DFT results

Compound; System; Functional; Remark; Log10 of the net rate per site in s⁻¹, ignoring competing reactions (250 °C); Log10 of the net rate per site in s⁻¹, ignoring competing reactions (400 °C); Log10 of the net rate per site in s⁻¹, ignoring competing reactions (550 °C)
amorphous SiO2 surface with an OH density of 4.1 nm⁻²; "reaction [C2H5O]* + MoO2Cl2 → Cl* + [C2H5O]MoO2Cl at a full inhibitor layer of ethanol (bound by EtOH + OH* → C2H5O* + H2O; 3.4 per nm²), supercell area 1.45 nm², p_gas = 10 Pa"; transition-state theory on HSE06-D3(BJ)//r2SCAN+rVV10; "not checked against measurements; an unconfirmed saddle; one patch of a glass that a learned potential made; the slab has a lower form; with estimated vibrations"; -6.6; -5.4; -4.5